First-principles data

[r²SCAN] monoclinic AlAu [P21/m], Al self-interstitial, beta = 92° (remark: not checked against measurements; a lower path may exist; the path runs obliquely to this direction): activation volume of migration across (001) = 4.4 Å^3, ν* (Vineyard) for the hop across (001) = 2.4 THz, magnitude of the imaginary frequency at the saddle point across (001) = 2.7 THz
[r²SCAN] MoSi2 [I4/mmm], Si on Mo's site paired with one Mo vacancy (remark: not checked against measurements; a lower path may exist): ΔV_m (c axis) = 13.0 Å^3, ν* (Vineyard), ∥ c = 220 THz, magnitude of the imaginary frequency at the saddle point along c = 4.8 THz